Simulation summary

Q: What does N12-SX give for the (100) surface of Li2RaGeSe4 (space group I-42m) (10.5 Å film)?
A: The electron affinity is 3.47 eV.

Task: estimate the MACE-MPA-0 (machine-learned potential) result for an As2In3P(10-10) slab (space group #164) (slab thickness = 6.8 Å).
Answer: surface energy 0.41 J m⁻²

Task: estimate the PET-OMat-S (machine-learned potential) result for FeMg4Nb4Ni4Ru3 (space group #215).
Answer: compression modulus 157 GPa

Task: estimate the r2SCAN+SOC result for Ca2PdSi3Zn4 (space group #115).
Answer: N(E) within ~0.4 eV of EF 0.291 states/eV per atom